First-principles data

c-silicon, substitutional Al neighboring a Co interstitial defect (Al_{Si}–Co_{i}), charge 0, spin 1, about C3v symmetry, nucleus: Si with 3 Si at 2.35 Å, 1 Al at 2.47 Å and 1 Co at 2.70 Å, 2.7 Å from the atom with the most spin, mean of 3 alike by HSE06 -> atomic spin population (Voronoi partitioning) 0.001 electrons, PAW-sphere s spin population of the atom 0.003 electrons, p-orbital spin population in the atom's PAW sphere -0.002 electrons, d-orbital spin population in the atom's PAW sphere 0.002 electrons